crystal & case & functional & remark & core-level C 1s binding energy (from the Fermi level, calibrated to one measured line) [eV] \\
\hline
pristine RuAl(110) & C atom (in C2H6Al; bonded to 3 H and Al) of reacted AlHMe2 (split into C2H6Al (on Ru) and H (on Ru)), coverage 1.00 per nm² & PBEsol ΔSCF on r2SCAN+rVV10 geometries & its lab check passed, but had no case like this; other products may be lower & 283.55 \\